HSE run on wurtzite gallium nitride (P63mc, #186), substitutional Fe on the Ga site neighboring substitutional B on the Ga site, charge 0, spin 5/2, about C1 symmetry, nucleus: B with 4 N at 1.65 to 1.68 Å, part of the defect, 3.12 Å from the atom with the most spin (remark: in a test radical the isotropic part was over 25% off the all-electron value) finished: a_iso(¹¹B) = 1.00 MHz, A_dip(¹¹B) (A∥ = A_iso + 2A_dip) = 0.83 MHz
LAK on r²SCAN geometries run on a-In-Zn-O (cation ratio In:Zn = 1:2), O atom (bonded to 2 In and 2 Zn at 2.05 to 2.20 Å), defect-free, quenched sample 3 (remark: such values missed their lab check; a learned potential made the glass) finished: oxygen-17 quadrupolar coupling C_Q = 2.16 MHz
HSE run on C_O with added H near the a-HfO2/a-In3GaZn2O8 interface, 6.4 Å into the amorphous In3GaZn2O8 from interface 2 (remark: one site in one model; includes a wider rearrangement of the stack; the passivant doesn't stay bonded at the defect; not checked against measurements) finished: reaction energy of passivation with H2 as the atomic reservoir, EF at midgap of amorphous In3GaZn2O8 (negative if exothermic) = -2.18 eV
r²SCAN run on o-ZrO2 (Pca2₁, polar) with 1.56% of O sites vacant and uncompensated, (001) film at -2% biaxial strain, Zr32O63 cell, uniform polarization reversal with the polar and spacer layers swapping roles (remark: not checked against measurements) finished: polarization switching barrier = 42.4 meV per formula unit, relative energy of the reversed state (initial state = 0, dopants not redistributed) = 5.9 meV per formula unit, Ps = ΔP/2 along the c axis = 59.4 μC/cm²
r²SCAN+rVV10 run on clean MgO(100), surface O atom (bonded to 5 Mg, and to Al of the adsorbate; 0.3 Å above the adsorbate-free surface's top heavy atom) beside intact adsorbed AlMe2(OiPr), coverage 0.71 per nm² finished: minimum bond distance r_min(O–Mg) = 2.15 Å, d_max(O–Mg) = 2.41 Å, bond length between surface O and adsorbate Al = 1.83 Å
r²SCAN-D4/SMD//B3LYP-D4 run on Si–O bond cleavage in SiF3-OSi(OH)3 (a cluster model of SiO2) by HF in aqueous solution, 4 further explicit waters, etchant at 1 mol/L, associative path (remark: this method missed its lab check) finished: ΔG‡ of TS4 (Si–O bond scission) measured from the separated reactants at 25 °C = 5.6 kJ mol⁻¹, Gibbs free energy change from the separated reactants to the product complex at 25 °C = -6.4 kJ mol⁻¹
PBEsol on r²SCAN+rVV10 geometries run on perovskite-type SrZrO3 in which indium replaces 1 of the zirconium atoms and fluorine replaces 1 of the oxygen atoms in 8 formula units, lowest arrangement found, stress-free, space group P1, pseudocubic axes a ≤ b ≤ c (remark: not checked against measurements) finished: average a-axis dynamical effective charge of fluorine = -1.35 e, average Z*bb(F) = -1.24 e, Born effective charge along c averaged over all F ions = -2.26 e
transition-state theory on rev-vdW-DF2//r²SCAN+rVV10 run on (-111) surface of monoclinic ZrO2, hydroxylated with 4.5 bridging OH per nm², reaction O-Ti(OiPr)3* + H2O → O-Ti(OH)(OiPr)2* + iPrOH (co-reactant's ligand exchange; following O-H* + Ti(OiPr)4 → O-Ti(OiPr)3* + iPrOH; the grafted Ti is bonded to two O of the surface), 1.33 nm² cell (remark: r2SCAN+rVV10 missed its lab check on barriers; the products lie above the transition state) finished: log10(kf/s⁻¹) at 300 °C starting from the adsorbed pre-reaction complex = 5.4, log10(kf/s⁻¹) at 400 °C starting from the adsorbed pre-reaction complex = 6.3
harmonic transition-state theory on RPBE//rev-vdW-DF2 run on dissociation step *CH3C(C)CH → *CH3CCH + *C on the (110) facet of CoAl terminated by both Al and Co finished: log10 of the reverse rate constant in s⁻¹ at 300 °C, per site at unit coverages = 1.5
binary-encounter-Bethe (BEB) theory on Hartree-Fock orbitals with an ωB97M-V threshold run on gaseous In(CF3)2, name: bis(trifluoromethyl)indium (remark: this method missed its lab check) finished: peak electron-impact total ionization cross section (TICS) = 11.9 Å²
r²SCAN+rVV10//rev-vdW-DF2 run on step in which adsorbed CH2CHCH2 and adsorbed O react to give adsorbed CH2CHCH and adsorbed OH on Rh(100) (remark: the same calculation in rev-vdW-DF2 missed its lab check) finished: Ea relative to separately adsorbed reactants = 1.08 eV
r²SCAN molecular dynamics run on surface obtained by adding 11.9 O atoms per nm² to bare Ru(0001), recoil ejection of O from the surface, kick along the outward normal to the O atom, which has 3 O-Ru bonds to the surface and is outermost, 0.76 nm² cell at 0 K (remark: this method missed its lab check on differences between elements' cohesive energies) finished: threshold recoil energy Eth = 5.25 eV, recoil threshold energy normalised by the frozen-atom removal energy = 1.04
r²SCAN run on tungsten (Im-3m, #229), C at an interstitial site, 108-site supercell (remark: not checked against measurements) finished: E_f(off-center C_W) − E_f(this site), with any replaced atom at its bulk chemical potential = 1.50 eV
PBEsol ΔSCF on HSE06 geometries run on La-doped HfO2/SiO2 gate stack on Si(001), Si atom (bonded to 1 B at 2.08 Å and 3 Si at 2.38 to 2.46 Å; bonded to the added B; 1.6 Å into the Si from the Si/SiO2 interface at the channel's lower face) at a Si dangling bond (backed by two Si and one O) with B in place of the Si (charge 0; 1.0 Å into the Si from the Si/SiO2 interface at the channel's lower face) in a stack (remark: atoms' shifts narrowly missed their lab check; one small model of the interface; the frozen core made Si's shifts 12% too large in test molecules) finished: Si 2p CLS vs. the average BE inside defect-free Si = 0.01 eV, initial-state Si 2p CLS vs. the mean line of the defect-free Si interior = -0.07 eV, final-state relaxation part of the Si 2p chemical shift vs. the average line inside defect-free silicon = 0.08 eV
LAK on r²SCAN geometries run on a-In-Ga-O (cation ratio In:Ga = 1:5), Ga atom (bonded to 4 O; 3.86 Å from the defect) at an O vacancy holding one H (charge +1; as H on metal; the missing O was bonded to 3 Ga; nearest metals Ga at 1.5 Å, Ga at 1.9 Å, Ga at 3.4 Å, Ga at 3.6 Å and Ga at 3.6 Å) (remark: such values missed their lab check; a learned potential made the glass; includes a lasting rearrangement of the glass) finished: ⁷¹Ga quadrupolar coupling constant C_Q = 23.0 MHz
r²SCAN molecular dynamics run on disilicon dinitride oxide, oxygen recoil atom, sinoite structure, axes c < b < a, bonded to 2 Si, 200-atom cell at 0 K, kicked about 3° off [100], 18° from pointing at a bonded neighbour, on a line that passes 0.5 Å from the Si atom 1.6 Å ahead (remark: this method missed its lab check in oxides; from the kinematics of one head-on collision with a free atom) finished: E_min of Xe ions to transfer Ed (any surviving defect) = 88.3 eV, minimum incident electron energy to transfer the threshold displacement energy (any surviving defect) = 207 keV
r²SCAN run on diffusion of the interstitial H along the coincidence interface of NiAl(110) with N-terminated wurtzite AlN(000-1), matched at 8:11 surface cells, rotated by 12.4°, AlN strained by 3.7% and -2.7% (remark: this method missed its lab check; an idealized interface) finished: activation energy for migration along [001] = 0.95 eV, activation energy for migration along [1-10] = 0.65 eV, excess migration barrier over bulk for the easiest direction = 0.10 eV, migration barrier in the easiest direction minus the bulk's, plus the segregation energy = -0.78 eV
rev-vdW-DF2 on r²SCAN+rVV10 geometries run on Si28B6P4O75 glass (a borophosphosilicate with Si, B and P in the atomic proportions 14:3:2), reaction P=O + HCl → P(Cl)-OH of one molecule with one P=O bond, at one 1.45 Å bond picked for a low transition state, with the attacked P bonded to 4 O, and the double bond's O to 1 P (remark: barely checked against measurements; the glass is a bond-switching model; probably about 0.2 eV too low, to judge by coupled cluster on molecules; the highest of 2 saddles) finished: E(TS) − E(free molecule) − E(empty glass) = 0.58 eV, barrier to reaction from the molecule's energetically most favourable state beside the bond = 1.02 eV
BEEF-vdW on rev-vdW-DF2 geometries run on hydroxyl-covered m-HfO2(001) bearing 7.6 bridging OH/nm², ordered monolayer of the silanetriol C10H7F17O3Si (O-H* + R-Si(OH)3 → O-Si(OH)2R* + H2O, R = 1H,1H,2H,2H-perfluorodecyl) (remark: this kind of calculation missed its lab check; the silanes aren't cross-linked) finished: grafting density that minimizes the energy per molecule (candidates 2.53 and 3.79) = 3.79 molecules/nm²
r²SCAN run on cubic diamond (carbon), substitutional Tc, net spin 1 μB at charge 0 and 0 μB at charge -1 finished: configuration coordinate displacement ΔQ for the 0/-1 transition = 0.18 amu^½ Å, maximum displacement of any atom between the q = 0 and q = -1 geometries = 0.01 Å
HSE run on zircon (ZrSiO4), substitutional P on the Si site neighboring substitutional N on the O site, charge -1, spin 1/2, about C1 symmetry, nucleus: O with 1 Si at 1.61 Å and 2 Zr at 2.19 to 2.20 Å, 2.2 Å from the atom with the most spin (remark: this charge is never the stable one; the sign means little, as η is near 1) finished: quadrupolar coupling constant χ of oxygen-17 = -2.74 MHz, asymmetry of the EFG tensor = 0.96
r²SCAN run on rhodium silicide (Pnma, #62), vacancy-assisted Hf migration, on Rh's site, paired with a vacancy of Rh, axes b < a < c (remark: this method missed its lab check; may not be converged with the cell's size; an upper bound) finished: activation energy of diffusion at a fixed vacancy concentration = 2.56 eV
LAK on r²SCAN geometries run on amorphous Ga-Zn oxide (Ga:Zn = 1:2), Zn atom (bonded to 4 O; 4.00 Å from the defect) at an O vacancy holding two H (charge 0; as two H on metals; the missing O was bonded to 2 Ga and 1 Zn; nearest metals Zn at 1.7 Å, Ga at 2.3 Å, Ga at 2.3 Å, Zn at 3.4 Å and Ga at 3.4 Å) (remark: such values missed their lab check; a learned potential made the glass) finished: electric quadrupole interaction constant C_Q(⁶⁷Zn) = 31.5 MHz
r²SCAN with HSE06 band edges run on cubic gallium phosphide, substitutional Sc on the Ga site, with the pure elements as reservoirs (remark: not checked against measurements) finished: formation energy (EF = Eg/2) = -0.56 eV, favoured charge state with the Fermi energy at the middle of the band gap = 0.00 e
r²SCAN run on a-In-Ga-O (cation ratio In:Ga = 2:1), O atom (bonded to 4 In; 3.67 Å from the defect) at interstitial H (charge -1; as a hydroxyl; nearest metals Ga at 2.5 Å, In at 2.5 Å, In at 2.9 Å, In at 2.9 Å and Ga at 2.9 Å) (remark: not checked against measurements; a learned potential made the glass; metals trap two of the electrons, and in HSE06 such forms are almost never as stable as charge +1; includes a lasting rearrangement of the glass; without the cell's charged background, about 0.2 eV higher per unit of positive charge; with the core hole its sign may differ) finished: initial-state O 1s core-level binding energy shift relative to the O average in the defect-free film = 0.03 eV, initial-state ΔBE(O 1s) vs. the same atom without the defect = 0.08 eV
transition-state theory on rev-vdW-DF2//r²SCAN+rVV10 run on fluorinated beta-phase Ga2O3(010) carrying 2.9 on-top F and 8.7 bridging F per nm², etch step HCl(g) → Cl (on 1 Ga) + H (on 1 O) (HCl splitting its H-Cl bond, starting over Ga and O), 1.37 nm² cell (remark: not checked against measurements; the surface is metastable, as it has a lower form) finished: log10(r/s⁻¹) for barrier crossing per vacant site from the gas at 1 Torr and 25 °C = 4.8, log10(r/s⁻¹) for barrier crossing per vacant site from the gas at 1 Torr and 250 °C = 3.7, log10(r/s⁻¹) for barrier crossing per vacant site from the gas at 1 Torr and 600 °C = 3.3, log₁₀[k(25 °C)/s⁻¹] for reaction from the adsorbed complex = 5.4, log₁₀[k(250 °C)/s⁻¹] for reaction from the adsorbed complex = 8.5, log₁₀[k(600 °C)/s⁻¹] for reaction from the adsorbed complex = 10.2
r²SCAN run on 4H-silicon carbide, substitutional Ga on the Si site neighboring a C-on-Si antisite defect, 4H polytype, charge -1, Cs symmetry, local vibrational mode: the 3rd highest of 4, in a phonon gap (remark: its lab check passed, but had no case like this) finished: harmonic vibrational frequency = 676 1/cm, harmonic frequency with ¹³C substituted for ¹²C at the defect C atom = 673 1/cm
r²SCAN+rVV10 run on LaAlO3 (amorphous), one He atom, at one cell's lowest site, centred 2.56 Å from the nearest atom of the undisturbed glass, closest contacts He to O 2.62 Å and He to O 2.62 Å, at rest (remark: a learned potential made the glass) finished: net Bader charge of the helium atom = -0.03 e, maximum displacement d_max of any glass atom = 0.07 Å, ΔE_strain of the amorphous host = 0.01 eV
r²SCAN run on hafnium silicate (I41/amd, #141), substitutional P on the Si site neighboring substitutional La on the Hf site, charge -2 (remark: such values missed their lab check) finished: O 1s binding energy shift from the defect-free crystal in the initial-state approximation, for one atom 4.6 Å from the defect centre (lower value of 2 site types at this distance) = -0.93 eV, initial-state ΔEB(O 1s) w.r.t. perfect crystal (one atom at r = 4.6 Å from defect center, higher-valued of 2 site types at this r) = -0.72 eV
HSE run on α-quartz germanium dioxide, substitutional Si on the Ge site neighboring substitutional Hf on the Ge site, charge +1, spin 1/2, about C1 symmetry, nucleus: Si with 4 O at 1.59 to 1.69 Å, part of the defect, 1.69 Å from the atom with the most spin (remark: HSE06, which gave the structure, may spread the hole too far; the isotropic part lacks core polarization) finished: smallest-magnitude principal value of the ²⁹Si hyperfine tensor = 28.4 MHz, median-magnitude eigenvalue of A(²⁹Si) = 29.6 MHz, largest-magnitude principal component of A(²⁹Si) = 31.6 MHz
r²SCAN run on Ta2Si (I4/mcm), free-standing 1.76 nm thick (101) film, 27 atomic layers, both faces Ta-terminated and cut 0.34 Å above the next Si layer, 300 K, current along [010] (remark: not checked against measurements) finished: conductance per unit width in the ballistic limit (Fermi energy shifted by -0.2 eV) = 5.02 G₀/nm, conductance per unit width in the ballistic limit (Fermi energy shifted by -0.1 eV) = 4.71 G₀/nm, conductance per unit width in the ballistic limit (Fermi energy shifted by +0.1 eV) = 4.10 G₀/nm, conductance per unit width in the ballistic limit (Fermi energy shifted by +0.2 eV) = 4.74 G₀/nm
RPBE run on F at the Ir/β-Si3N4 coincidence phase boundary, (111) plane of Ir against (0001) plane of β-Si3N4, one solute atom per 1.60 nm², matched at 25:3 surface cells, rotated by 30°, Si3N4 strained by 3.2% and 3.2% (remark: the same calculation in r2SCAN missed its lab check; an idealized interface, with no sites tried inside the Si3N4; the fracture surfaces are metastable; includes a transfer of charge that parted faces wouldn't have) finished: Rice-Wang embrittlement energy per solute atom, signed negative for embrittlers and positive for cohesion enhancers, solute ending up on the Si3N4 fracture surface = -2.01 eV